Calculated properties

HSE06 hybrid DFT run on AgSr2 (space group Pnnm, No. 58), at 4 GPa finished: minimum optical phonon frequency ω_min at the Γ point (imaginary modes negative) = 15.83 cm⁻¹
GFN1-xTB (tight binding) run on CaF2-type NiSi2, +2% biaxial strain in the (001) plane finished: minimum optical phonon frequency ω_min at the Γ point (imaginary modes negative) = 152.5 cm⁻¹
SevenNet-l3i5 (machine-learned potential) run on NiIr2 (space group Immm, No. 71) finished: minimum optical phonon frequency ω_min at the Γ point (imaginary modes negative) = 107.8 cm⁻¹
DFT (PBEsol) run on NbAs (space group I41md, No. 109), +2.4% biaxial strain in the (100) plane finished: minimum optical phonon frequency ω_min at the Γ point (imaginary modes negative) = 142.8 cm⁻¹
DFT (PBEsol) run on BaZnO2 (space group Cmcm) finished: minimum optical phonon frequency ω_min at the Γ point (imaginary modes negative) = 75.36 cm⁻¹, orientationally averaged electronic relative permittivity εr,∞ = 4.582, static refractive index n(0) averaged over directions = 2.141
PET-OMat-S (machine-learned potential) run on Nb2CN (space group P3m1, No. 156) finished: minimum optical phonon frequency ω_min at the Γ point (imaginary modes negative) = 119.4 cm⁻¹
SevenNet-0 (machine-learned potential) run on CuAg2SbO4 (space group P1, No. 1) finished: minimum optical phonon frequency ω_min at the Γ point (imaginary modes negative) = 31.43 cm⁻¹
HSE06 hybrid DFT run on FeGeN2 (space group P63/mmc, No. 194) finished: minimum optical phonon frequency ω_min at the Γ point (imaginary modes negative) = 63.19 cm⁻¹
WC run on Sn4Au3 (space group C2/m, No. 12) finished: minimum optical phonon frequency ω_min at the Γ point (imaginary modes negative) = 32.35 cm⁻¹
SevenNet-0 (machine-learned potential) run on Ni2LaAlAs2 (space group P-3m1, No. 164) finished: minimum optical phonon frequency ω_min at the Γ point (imaginary modes negative) = 56.86 cm⁻¹
DFT (PBEsol) run on Li4NaNBr2 (space group R-3m, No. 166) finished: minimum optical phonon frequency ω_min at the Γ point (imaginary modes negative) = 68.95 cm⁻¹, orientationally averaged electronic relative permittivity εr,∞ = 3.968, static refractive index n(0) averaged over directions = 1.992, extraordinary minus ordinary refractive index = 0.010
HSE06 hybrid DFT run on AgCsFr2F6 (space group Fm-3m, No. 225) (remark: doubtful: the run may have ended in a false, metastable or unconverged electronic or spin state) finished: minimum optical phonon frequency ω_min at the Γ point (imaginary modes negative) = -2017 cm⁻¹
PET-OMAD-S (machine-learned potential) run on In2LaNaBr6 (space group R3, No. 146) finished: minimum optical phonon frequency ω_min at the Γ point (imaginary modes negative) = 33.61 cm⁻¹
MACE-MPA-0 (machine-learned potential) run on Mg2Ca2SiGe (space group Pmc21, No. 26), on the lattice of Sr2Mg2SiGe finished: minimum optical phonon frequency ω_min at the Γ point (imaginary modes negative) = 88.64 cm⁻¹
PET-OMAD-S (machine-learned potential) run on HgMgS2 (space group Pmmn, No. 59) finished: minimum optical phonon frequency ω_min at the Γ point (imaginary modes negative) = 32.16 cm⁻¹
DFT (PBEsol) run on Pd5In (space group Cmmm) finished: minimum optical phonon frequency ω_min at the Γ point (imaginary modes negative) = 117.4 cm⁻¹
DFT (PBEsol) run on Al2B3N5 (space group I-4m2, No. 119), -1% biaxial strain in the (100) plane finished: minimum optical phonon frequency ω_min at the Γ point (imaginary modes negative) = 204.2 cm⁻¹
r2SCAN meta-GGA run on InCd2AgSe4 (space group I-42m, No. 121) finished: minimum optical phonon frequency ω_min at the Γ point (imaginary modes negative) = 33.63 cm⁻¹
r2SCAN meta-GGA run on InTl2NaBr4 (space group P2/m, No. 10) finished: minimum optical phonon frequency ω_min at the Γ point (imaginary modes negative) = 21.42 cm⁻¹, orientationally averaged electronic relative permittivity εr,∞ = 4.484, static refractive index n(0) averaged over directions = 2.118
SevenNet-l3i5 (machine-learned potential) run on GdNbO4 (space group I41/amd) finished: minimum optical phonon frequency ω_min at the Γ point (imaginary modes negative) = 76.30 cm⁻¹
HSE12s run on Sn2AuSrSi (space group I4mm, No. 107) finished: minimum optical phonon frequency ω_min at the Γ point (imaginary modes negative) = 65.58 cm⁻¹
DFT (PBEsol) run on Lu2O2Te (space group P-3m1), +1% biaxial strain in the (10-10) plane finished: minimum optical phonon frequency ω_min at the Γ point (imaginary modes negative) = 95.92 cm⁻¹
DFT (PBEsol) run on NbTaAs2O10 (space group Amm2, No. 38) finished: minimum optical phonon frequency ω_min at the Γ point (imaginary modes negative) = 59.31 cm⁻¹, orientationally averaged electronic relative permittivity εr,∞ = 3.876, static refractive index n(0) averaged over directions = 1.969
r2SCAN meta-GGA run on Al2Hg2MgBa (space group P-3m1, No. 164), on the lattice of BaMgAu2Al2 finished: minimum optical phonon frequency ω_min at the Γ point (imaginary modes negative) = 48.00 cm⁻¹